First-principles data

| Crystal | Symmetry | System | Theory | Remark | Result | measured |
|---|---|---|---|---|---|---|
| CdHg3Te4 | P-4m2 | Ga substituting for Hg (site 2 of 2), 1 in 12 | HSE | - | calculated energy of the lowest unoccupied state relative to the highest occupied state 0.000 eV | - |
| CaMg3 intermetallic | P63/mmc, No. 194 | (10-11) face, 3.9 Å film | HISS | doubtful: it includes the strain energy of another functional's geometry | E_surf 0.7 J/m2 | - |
| Co5Pd4Ni intermetallic | P3m1, No. 156 | - | EAM (force field) | - | C44 48.26 GPa; Poisson's ratio from the Hill-averaged bulk and shear moduli 0.354 | - |
| Ca5Si2Bi | Fmmm, No. 69 | neutral v_{Ca} (9-fold site), 32-atom cell, from the pure elements | PET-OMat-S (machine-learned potential) | - | E_f 1.5 eV | - |
| hafnium titanium aluminum carbide HfTi4Al2C3 | R-3m, No. 166 | neutral v_{C} (next to 3 Hf and 3 Ti), 40-atom cell, from the pure elements | r²SCAN | - | E_f 2.8 eV | - |
| Ti2PS2 | R-3m, No. 166 | - | r²SCAN+D3(BJ) | - | formation enthalpy -1.5 eV atom⁻¹ | - |
| ordered Sc0.75Ga0.25N | C2/m, No. 12 | (010) face, 7.8 Å film | HSE | - | ionization potential 4.1 eV | - |
| Ba4Zn2In intermetallic | R-3m, No. 166 | (10-11) face, 4.9 Å film | r²SCAN | - | nearest-neighbor distance averaged over all atoms 3.294 Å; vertical distance between the film's topmost and bottommost nuclei 4.058 Å; minimum distance between any two atoms 3.247 Å | - |
| Ta3Al intermetallic | Cmcm, No. 63 | - | GGA-PBEsol | - | formation enthalpy -0.1 eV atom⁻¹ | Ta3Al (phase not stated): formation enthalpy -37.2 kJ/mol (298 K, Knudsen effusion mass spectrometry) |
| Pt2Cu intermetallic | Cmcm, No. 63 | (001) face, 9.7 Å film | rMS-RPBEl | - | DOS near EF (about ±0.2 eV) 1.060 states/eV per atom | - |
| FeNiZn2 intermetallic | P4/mmm, No. 123 | (110) face, 3.7 Å film | r²SCAN | - | calculated energy gap 0.0 eV | - |
| B3Si | Imma, No. 74 | vanadium dopant on a Si site (site 1 of 2), 1 in 8 | GGA-PBEsol | - | net spin magnetisation per cell 1 μB; maximum site-projected spin moment 0.672 μB | - |
| Sc2Cu2Sn intermetallic | Cmmm, No. 65 | - | GGA-PBEsol | - | volume 18 Å³/atom | - |
| barium palladium copper nitride Ba2PdCuN | P4/mmm, No. 123 | Cl_{N}, 1 in 6 | GGA-PBEsol | - | DOS near EF (about ±0.4 eV) 0.306 states/eV per atom | - |
| In3Sn | Pm-3m | neutral C interstitial, 32-atom cell, In-rich | DFT-LDA | doubtful: it includes the strain energy of another functional's geometry | E_f 2.8 eV | - |
| K4PdAs2 | R-3m | (11-20) surface, 8.3 Å film | PET-OMAD-S (machine-learned potential) | - | E_surf 0.3 J/m2 | - |